compound & symmetry & functional & polycrystalline shear wave velocity [km/s] & Debye temperature from elastic constants [K] \\
\hline
FeNi6 & R-3 & DFT (PBEsol) & 3.394 & 515.4 \\
ordered Y$_{2}$Fe$_{2}$In$_{0.5}$Ga$_{0.5}$ & C2/m & PET-OMat-S (machine-learned potential) & 2.347 & 286.3 \\
LuScCF$_{2}$ & C2/m & PET-MAD-S 1.6+D3(BJ) (machine-learned potential) & 3.041 & 428.8 \\
Pt$_{8}$AgAu & P2/m & EAM (force field) & 1.581 & 214.4 \\
Be$_{4}$Sn$_{4}$P$_{4}$BiSb$_{3}$ & P1 & MACE-MPA-0 (machine-learned potential) & 2.319 & 267.1 \\
TlZnCl$_{3}$ & C2/m & DFT (PBEsol) & 1.134 & 125.6 \\
Ba$_{6}$Zn$_{6}$Ge$_{3}$SnSi$_{2}$ & P$\bar{6}$2m & PET-MAD-S 1.6 (machine-learned potential) & 2.449 & 266.0 \\
ZnCoTe$_{2}$O$_{6}$ & P2$_{1}$/c & MACE-MPA-0 (machine-learned potential) & 2.490 & 356.3 \\
VSb$_{3}$Rh$_{12}$ & Im$\bar{3}$m & PET-OMAD-S (machine-learned potential) & 2.986 & 407.0 \\
ordered Sr$_{0.2}$Ca$_{0.8}$O & C2/m & DFT (PBEsol) & 4.383 & 596.5 \\
Ti2TaNb3Mo10 & Pmmm & MACE-MPA-0 (machine-learned potential) & 2.817 & 371.6 \\
Co$_{6}$Mg$_{3}$Al$_{2}$Si & Immm & DFT (r2SCAN) & 4.384 & 634.0 \\